At the HSE06 level, gadolinium lutetium scandium oxide (Gd2LuScO6) [P21/c, monoclinic] (remark: doubtful: it includes the strain energy of another functional's geometry) shows a mixing enthalpy with respect to Pnma GdScO3 and Pnma GdLuO3 of 6.260 meV atom⁻¹.